[r2SCAN] an extra Sn atom in amorphous Ta2O5, charge +4, mean over cells' lowest sites (remark: this method missed its lab check; a learned potential made the glass): distance from Sn to its nearest atom = 2.00 Å
[r2SCAN] interstitial Sn in phosphosilicate glass, one P to every eight Si, charge state +2, averaged over the lowest-energy site in each cell (remark: this method missed its lab check; the glass is a bond-switching model): distance from Sn to its nearest atom = 2.09 Å
[r2SCAN] GaAs (space group F-43m), Sn on Ga's site at the Ga core of the 30° Shockley partial, Burgers vector 1/6⟨112⟩, line along ⟨110⟩, glide plane (111), core structure: glide set, with its core atoms paired along the line, one defect per 16.0 Å of line: distance from Sn to its nearest atom (at the core, charge +1) = 2.57 Å, Löwdin charge of Sn (at the core, charge +1) = 0.40 e, distance of its best site from the core's centre (charge +1) = 0.7 Å, excess Voronoi volume of its best site in the clean core (charge +1) = -1.0 %
[r2SCAN] single interstitial Sn atom in a-LaAlO3, charge state +1, averaged over the lowest-energy site in each cell (remark: this method missed its lab check; a learned potential made the glass): distance from Sn to its nearest atom = 2.13 Å